{"compound": "Zr4Ti3N7", "space_group": "P-1, no. 2", "method": "LDA", "N(E) within ~0.4 eV of EF [states/eV per atom]": 0.378}
{"compound": "FePt2Pd2Ni3", "space_group": "P2/m", "method": "HSE06", "magnetic moment [Bohr magnetons per atom]": 0.96}
{"compound": "PdCd(110) surface", "space_group": "P4/mmm, no. 123", "system": "8.5 Å thick", "method": "mBEEF", "electron work function [eV]": 4.25}
{"compound": "NbS2F2", "space_group": "P-1", "method": "SG4", "remark": "doubtful: it includes the strain energy of another functional's geometry", "E_f [eV atom⁻¹]": -1.82}
{"compound": "Zr3ZnIn2", "space_group": "P4/mmm, no. 123", "system": "neutral O in an interstitial position (O_i), calculated in a cell of 24 atoms", "method": "GGA-PBEsol", "N(E) within ~0.4 eV of EF [states/eV per atom]": 0.658}
{"compound": "NaFeP", "space_group": "P4/nmm", "system": "(101) surface, 16.4 Å film", "method": "optPBE-vdW", "remark": "doubtful: it includes the strain energy of another functional's geometry", "surface energy σ [J/m^2]": 1.24}
{"compound": "RuPdGa2(110) surface", "space_group": "Fm-3m, no. 225", "system": "8.5 Å thick", "method": "HSE06", "N(E) within ~0.2 eV of EF [states/eV per atom]": 0.328}
{"compound": "Y2PtSi3", "space_group": "P6/mmm, no. 191", "system": "Hf dopant on an Y site (Hf_Y) (next to 12 Si), 1 in every 8 substituted", "method": "PET-MAD-S 1.6 (machine-learned potential)", "ΔE_sub [eV]": 1.39}
{"compound": "Sc2Pt2In(100) surface", "space_group": "P4/mbm, no. 127", "system": "11.3 Å thick", "method": "GGA-PBEsol", "electron work function [eV]": 3.47}
{"compound": "Sc5Sb4Se", "space_group": "Immm, no. 71", "method": "HSE06", "N(E) within ~0.2 eV of EF [states/eV per atom]": 0.211}
{"compound": "La2Pt3SnSi4", "space_group": "C222, no. 21", "system": "Ga dopant on a Si site (Ga_Si) (site 2 of 3), 1 in every 12 substituted", "method": "AM05", "remark": "doubtful: it includes the strain energy of another functional's geometry", "ΔE_sub [eV]": 0.43}
{"compound": "Ba2In7Al", "space_group": "P-4m2, no. 115", "system": "neutral In vacancy (V_In) (site 3 of 5), 30-site supercell, all Δμ = 0 relative to the elemental phases", "method": "LDA", "remark": "doubtful: it includes the strain energy of another functional's geometry", "E_form [eV]": 0.95}
{"compound": "Ba2Pd4Sn3Bi", "space_group": "P-4m2, no. 115", "system": "Cd dopant on a Sn site (Cd_Sn) (4-fold site), 1 in every 9 substituted", "method": "GGA-PBEsol", "ΔE_sub [eV]": 0.54}
{"compound": "FeNb2S6", "system": "neutral S vacancy (V_S) (site 2 of 3) in a sheet, calculated in a cell of 27 atoms", "method": "HSEsol", "net spin magnetisation per cell [Bohr magnetons]": 7.499, "largest on-site spin moment [Bohr magnetons]": 3.258}
{"compound": "Ti2GaSi3(010) surface", "space_group": "Amm2, no. 38", "system": "3.6 Å thick", "method": "GGA-PBEsol", "calculated band gap Eg [eV]": 0.00}
{"compound": "LaZnSi", "space_group": "Cmcm, no. 63", "method": "GGA-PBEsol", "N(E) within ~0.4 eV of EF [states/eV per atom]": 0.619, "polycrystalline shear modulus in the Voigt-Reuss-Hill approximation [GPa]": 61.54, "Young's modulus E in the Hill approximation [GPa]": 148.5, "νH": 0.206, "speed of sound (longitudinal, polycrystalline) [km/s]": 5.300, "transverse sound velocity vt of the polycrystalline aggregate [km/s]": 3.223}
{"compound": "NaTlO2", "space_group": "I41/amd, no. 141", "method": "r2SCAN+D3(BJ)", "volume per atom [Å³/atom]": 13.2}
{"compound": "GeGaSbSe", "space_group": "P3m1, no. 156", "system": "sheet, 2-layer slab", "method": "HSE06+D3", "average electron effective mass [m_0]": 0.15}
{"compound": "InSn2Sb(110) surface", "space_group": "I-42d, no. 122", "system": "4.6 Å thick", "method": "GGA-PBEsol", "valence band maximum below the vacuum level [eV]": 4.28}
{"compound": "Ti9Ge2Te16", "space_group": "C2/m, no. 12", "system": "middle pair", "method": "rVV10", "N(E) within ~0.4 eV of EF [states/eV per atom]": 0.595, "pair interaction energy E_int (negative values indicate attraction) [eV]": 0.045}
{"compound": "HfSeH2", "space_group": "R-3m", "system": "sheet, 2 layers", "method": "rVV10", "conduction band minimum below the vacuum level [eV]": 4.81}
{"compound": "Ga2Al6As5Sb3", "space_group": "Cm, no. 8", "system": "neutral As interstitial (As_i), 48-site supercell, all Δμ = 0 relative to the elemental phases", "method": "PBEsol+D3(BJ)", "remark": "doubtful: it includes the strain energy of another functional's geometry", "E_form [eV]": 2.13}
{"compound": "Co3CuAl2(110) surface", "space_group": "P4mm, no. 99", "system": "5.9 Å thick", "method": "HISS", "calculated band gap Eg [eV]": 0.00}
{"compound": "Co5Ga4Ge", "space_group": "P4/mmm", "system": "(110) surface, 8.0 Å film", "method": "HSE06", "calculated band gap Eg [eV]": 0.00}